First-principles data

Within PBEsol, In₂Ga₃As₂Sb₃ in Cm is found to have a computed band-gap energy of 0.0 eV.